First-principles data

formula	symmetry	case	method	remark	surface energy [J/m2]	experimental value
CaCdS2O8	#38	(010)-oriented surface, film 6.9 angstroms in thickness	PET-OMAD-S (machine-learned potential)	-	0.23	-
Ni2GeSi	P21/m	(010) surface, 5.1 Å film	DFT-PBE	-	1.55	-
TaWO4	#65	(010)-oriented surface, film 10.7 angstroms in thickness	DFT-PBE	-	1.38	-
cubic aluminum antimonide	-	(110)-oriented surface, film 17.4 angstroms in thickness	DFT (LDA)	doubtful: it includes the strain energy of another functional's geometry	0.71	-
HfTaSi	Fmmm	(110) surface, 6.7 Å film	DFT-PBE	-	2.44	-
HfTaN2	#187	(11-20)-oriented surface, film 4.5 angstroms in thickness	DFT (r2SCAN)	-	2.53	-
HfZrO4 (HZO)	#4	(001)-oriented surface, film 5.2 angstroms in thickness	SevenNet-l3i5 (machine-learned potential)	-	1.81	-
bct indium	-	(101)-oriented surface, film 16.6 angstroms in thickness	PET-OMat-S (machine-learned potential)	-	0.25	In (I4/mmm): mean surface energy 0.6 J/m²